DFT results

DFT-r2SCAN run on FeCo2PtN (P4/mmm) finished: N(E) within ~0.4 eV of E_F = 0.568 states/eV per atom, spin polarization around the Fermi energy = -67.97 %, maximum atom-resolved spin moment = 2.918 Bohr magnetons
vdW-DF3-opt1 run on YRuIn5 (P4/mmm), neutral Y interstitial, 28-atom supercell finished: N(E) within ~0.4 eV of E_F = 0.429 states/eV per atom